Calculations on CuPtWNb [Pmm2, no. 25] with SCAN+rVV10 yield a DOS near E_F (about ±0.2 eV) of 0.634 states/eV per atom and a mean magnitude of the group velocity on the Fermi surface of 4.086 10⁵ m/s.
With MACE-MPA-0 (machine-learned potential), we obtain for In2AsSb [Pmn21, no. 31] an energy relative to the Pmc21 ordering of 5.805 meV/atom.
With SevenNet-l3i5 (machine-learned potential), we obtain for Ba4Hf3TiO12 [Amm2] an incompressibility of 145 GPa.
Calculations on In2Si2O7 [Fd-3m, no. 227] (pressurized to 5 GPa) with mBJ yield a theoretical lowest direct bandgap of 4.703 eV.